First-principles data

Crystal, Space group, Method, Remark, D(E) averaged from about 0.2 eV below to about 0.2 eV above EF [states/eV per atom], ⟨vF⟩ [10⁵ m/s]
SbS, No. 186, HSE06+D3(BJ), doubtful, 0.598, 6.124